First-principles data

| compound | symmetry | method | calculated smallest direct gap [eV] |
|---|---|---|---|
| LaAg5Te4 | C2/m, monoclinic | PBE0-1/3 | 1.909 |